First-principles data

## GaSb, Sc incorporated on the Ga sublattice, atoms exchanged with reservoirs of the pure elements
r2SCAN+rVV10 with HSE06 band edges results
remark: an unsure finite-size correction; not checked against measurements
formation energy ΔE_f with the Fermi level at the center of the bandgap: -0.14 eV
q minimizing the formation energy E_f(q) at E_F = E_g/2 above the VBM: 0.00 e

## cubic S3SeZn4 (P-43m, cubic), Mn in an interstitial position, ordered alloy, chemical potentials referenced to the elemental phases
r2SCAN with HSE06 band edges results
remark: a lower state may be missing; not checked against measurements
formation energy ΔE_f with the Fermi level at the center of the bandgap: 1.29 eV
q minimizing the formation energy E_f(q) at E_F = E_g/2 above the VBM: 2 e

## paraguanajuatite (Bi2Se3), Zn in an interstitial position, atoms exchanged with reservoirs of the pure elements
r2SCAN+rVV10 with HSE06 band edges results
remark: a lower state may be missing; not checked against measurements
formation energy ΔE_f with the Fermi level at the center of the bandgap: -0.67 eV
q minimizing the formation energy E_f(q) at E_F = E_g/2 above the VBM: 2 e

## monoclinic O3W (P2_1/c, monoclinic), Ce incorporated on the W sublattice, atoms exchanged with reservoirs of the pure elements
rev-vdW-DF2 with HSE06 band edges results
remark: not checked against measurements
formation energy ΔE_f with the Fermi level at the center of the bandgap: 1.02 eV
q minimizing the formation energy E_f(q) at E_F = E_g/2 above the VBM: -2 e

## MgZn3Se4 (P-43m), P on Zn's site, an ordered alloy, in the growth that favours it most, with chemical potentials relative to the elements of 0 eV for P and -1.35 eV for Zn
r2SCAN with HSE06 band edges results
remark: not checked against measurements
formation energy ΔE_f with the Fermi level at the center of the bandgap: 2.21 eV

## Aurivillius-phase Bi2O9SrTa2 (Cmc2_1, orthorhombic), W incorporated on the Sr sublattice, atoms exchanged with reservoirs of the pure elements
r2SCAN with HSE06 band edges results
remark: not checked against measurements
formation energy ΔE_f with the Fermi level at the center of the bandgap: 2.78 eV
q minimizing the formation energy E_f(q) at E_F = E_g/2 above the VBM: 4 e

## tetragonal AlGaSb2 (P-4m2, tetragonal), Cd incorporated on the Ga sublattice, ordered alloy, chemical potentials referenced to the elemental phases
HSE results
remark: not checked against measurements
formation energy ΔE_f with the Fermi level at the center of the bandgap: 0.55 eV
q minimizing the formation energy E_f(q) at E_F = E_g/2 above the VBM: -1 e
defect formation energy at the valence band maximum (q = 0): 0.94 eV
defect formation energy at the valence band maximum (q = -1): 1.10 eV

## rhombohedral BaTiO3 (R3m), Na on Ti's site, with the pure elements as reservoirs
HSE results
remark: a hybrid suits this metal reservoir poorly; not checked against measurements
formation energy ΔE_f with the Fermi level at the center of the bandgap: 6.88 eV
q minimizing the formation energy E_f(q) at E_F = E_g/2 above the VBM: -3 e
defect formation energy at the valence band maximum (q = 0): 10.50 eV
defect formation energy at the valence band maximum (q = -1): 10.83 eV
defect formation energy at the valence band maximum (q = -3): 13.12 eV

## cubic AlAs8Ga7 (F-43m, cubic), H incorporated on the As sublattice, site 16e of an ordered alloy, 4 Ga neighbours, ⟨d⟩ = 2.46 Å, most favourable growth regime, elemental-referenced chemical potentials of -0.71 eV (H) and -0.9 eV (As)
r2SCAN with HSE06 band edges results
remark: not checked against measurements
formation energy ΔE_f with the Fermi level at the center of the bandgap: 3.15 eV

## orthorhombic GeSe, Ba incorporated on the Ge sublattice, atoms exchanged with reservoirs of the pure elements
HSE results
remark: not checked against measurements
formation energy ΔE_f with the Fermi level at the center of the bandgap: -3.57 eV
q minimizing the formation energy E_f(q) at E_F = E_g/2 above the VBM: 0.00 e
defect formation energy at the valence band maximum (q = 0): -3.57 eV

## cubic Al4AsSb3 (P-43m, cubic), Mn incorporated on the Al sublattice, ordered alloy, chemical potentials referenced to the elemental phases
r2SCAN+rVV10 with HSE06 band edges results
remark: not checked against measurements
formation energy ΔE_f with the Fermi level at the center of the bandgap: 0.74 eV
q minimizing the formation energy E_f(q) at E_F = E_g/2 above the VBM: -1 e

## monoclinic Al7BN8 (Cm, monoclinic), K incorporated on the B sublattice, ordered alloy, chemical potentials referenced to the elemental phases
HSE results
remark: not converged with the cell's size; not checked against measurements
formation energy ΔE_f with the Fermi level at the center of the bandgap: 3.32 eV
q minimizing the formation energy E_f(q) at E_F = E_g/2 above the VBM: -2 e
defect formation energy at the valence band maximum (q = -2): 8.37 eV

## rhombohedral Bi3SbTe6 (R-3m, rhombohedral), N in an interstitial position, ordered alloy, chemical potentials referenced to the elemental phases
rev-vdW-DF2 with HSE06 band edges results
remark: a lower state may be missing; not checked against measurements
formation energy ΔE_f with the Fermi level at the center of the bandgap: 2.27 eV
q minimizing the formation energy E_f(q) at E_F = E_g/2 above the VBM: -1 e

## triclinic Ge4S3Se (P-1, triclinic), Cl incorporated on the S sublattice, ordered alloy, Wyckoff site 2i with 3 Ge neighbors at an average distance of 2.44 Å, chemical potentials of the pure elements
rev-vdW-DF2 with HSE06 band edges results
remark: not checked against measurements
formation energy ΔE_f with the Fermi level at the center of the bandgap: -0.09 eV
q minimizing the formation energy E_f(q) at E_F = E_g/2 above the VBM: 1 e

## tetragonal Al2AsSb (P-4m2, tetragonal), Zn incorporated on the Al sublattice, ordered alloy, chemical potentials referenced to the elemental phases
r2SCAN+rVV10 with HSE06 band edges results
remark: not checked against measurements
formation energy ΔE_f with the Fermi level at the center of the bandgap: 0.70 eV
q minimizing the formation energy E_f(q) at E_F = E_g/2 above the VBM: -1 e

## ceria (CeO2) (Fm-3m), Rh on Ce's site, with the pure elements as reservoirs
r2SCAN with HSE06 band edges results
remark: not checked against measurements
formation energy ΔE_f with the Fermi level at the center of the bandgap: 11.31 eV
q minimizing the formation energy E_f(q) at E_F = E_g/2 above the VBM: 0.00 e

## tetragonal MgSe2Zn (P-4m2, tetragonal), Bi incorporated on the Mg sublattice, ordered alloy, chemical potentials referenced to the elemental phases
r2SCAN+rVV10 with HSE06 band edges results
remark: not checked against measurements
formation energy ΔE_f with the Fermi level at the center of the bandgap: 3.22 eV
q minimizing the formation energy E_f(q) at E_F = E_g/2 above the VBM: 1 e

## InN, Ba incorporated on the In sublattice, atoms exchanged with reservoirs of the pure elements
r2SCAN with HSE06 band edges results
remark: an unsure finite-size correction; not converged with the cell's size; not checked against measurements
formation energy ΔE_f with the Fermi level at the center of the bandgap: 1.41 eV
q minimizing the formation energy E_f(q) at E_F = E_g/2 above the VBM: 0.00 e

## rhombohedral MoS2, Bi incorporated on the Mo sublattice, atoms exchanged with reservoirs of the pure elements
rev-vdW-DF2 with HSE06 band edges results
remark: not checked against measurements
formation energy ΔE_f with the Fermi level at the center of the bandgap: 5.97 eV
q minimizing the formation energy E_f(q) at E_F = E_g/2 above the VBM: -1 e

## cadmoselite (CdSe), Pd incorporated on the Cd sublattice, atoms exchanged with reservoirs of the pure elements
rev-vdW-DF2 with HSE06 band edges results
remark: not checked against measurements
formation energy ΔE_f with the Fermi level at the center of the bandgap: 2.19 eV
q minimizing the formation energy E_f(q) at E_F = E_g/2 above the VBM: 0.00 e

## Al2MgO4 spinel (Fd-3m, cubic), Bi incorporated on the Mg sublattice, atoms exchanged with reservoirs of the pure elements
rev-vdW-DF2 with HSE06 band edges results
remark: not checked against measurements
formation energy ΔE_f with the Fermi level at the center of the bandgap: 6.48 eV
q minimizing the formation energy E_f(q) at E_F = E_g/2 above the VBM: 1 e

## LiNbO3-type LiO3Ta, C in an interstitial position, growth conditions chosen to minimise the dopant's formation energy, C chemical potential 0 eV referenced to the element
r2SCAN with HSE06 band edges results
remark: a lower state may be missing; not checked against measurements
formation energy ΔE_f with the Fermi level at the center of the bandgap: 0.82 eV

## InAl3As4 (P-43m), Ir on In's site, an ordered alloy, with the pure elements as reservoirs
HSE results
remark: a hybrid suits this metal reservoir poorly; not checked against measurements
formation energy ΔE_f with the Fermi level at the center of the bandgap: 2.37 eV
q minimizing the formation energy E_f(q) at E_F = E_g/2 above the VBM: 0.00 e
defect formation energy at the valence band maximum (q = +2): 1.41 eV
defect formation energy at the valence band maximum (q = +1): 1.60 eV
defect formation energy at the valence band maximum (q = 0): 2.37 eV
defect formation energy at the valence band maximum (q = -1): 3.50 eV

## AlSb (F-43m), Li on Al's site, with the pure elements as reservoirs
rev-vdW-DF2 with HSE06 band edges results
remark: not checked against measurements
formation energy ΔE_f with the Fermi level at the center of the bandgap: 0.41 eV
q minimizing the formation energy E_f(q) at E_F = E_g/2 above the VBM: -2 e